{"compound": "amorphous TiO2 with 4.1 OH per nm²", "system": "bis(tert-butylimido)bis(dimethylamido)molybdenum adsorbed, 1.46 nm² cell", "method": "r²SCAN+rVV10", "remark": "one patch of a glass that a learned potential made", "shortest distance from the molecule's N to the surface's Ti [Å]": 2.25, "shortest distance from the molecule's Mo to the surface's O [Å]": 2.45, "elongation of the molecule's most stretched Mo-N bond on adsorption [%]": 8, "net Bader charge of the adsorbed molecule [e]": 0.28}
{"compound": "bare TiN(100)", "system": "Hf(NO3)4 adsorbed, 1.16 nm² cell", "method": "r²SCAN+rVV10", "remark": "a lower, reacted state exists; the adsorbed molecule has a nearly broken bond", "shortest distance from the molecule's N to the surface's Ti [Å]": 2.02, "shortest distance from the molecule's O to the surface's Ti [Å]": 2.11, "shortest distance from the molecule's Hf to the surface's N [Å]": 2.42, "elongation of the molecule's most stretched Hf-O bond on adsorption [%]": 48, "net Bader charge of the adsorbed molecule [e]": -2.54}